formula  theory  shortest interatomic distance to Al at the equilibrium adsorption site (lowest in energy) [Å]  height h at the preferred adsorption site, above the top atom of the clean surface [Å]  abs(μ_spin) on the adatom (Hirshfeld, lowest site) [μ_B]
single chlorine atom on the (111) face of aluminum  r2SCAN+rVV10  2.19  2.53  0.00